Calculated properties

crystal	symmetry	case	method	remark	result
TiIrCoSi(110) slab	F4̄3m	8.3-Å-thick slab	LDA	not the ground state	work function 4.71 eV
TiHf₂NbO₈(010) slab	Cmmm	10.2-Å-thick slab	r2SCAN	-	density of states within about 0.2 eV of the Fermi level 0.124 states/eV per atom; spin polarisation near the Fermi level 99.24 %; largest spin moment on one atom 0.676 μB
In₂AlSb₃(100) slab	Pmmn	7.5-Å-thick slab	HSE06	-	calculated band gap 0.00 eV
MgNi₂Cu₃(0001) slab	R3̄m	18.8-Å-thick slab	r²SCAN+rVV10	-	surface energy 1.48 J/m²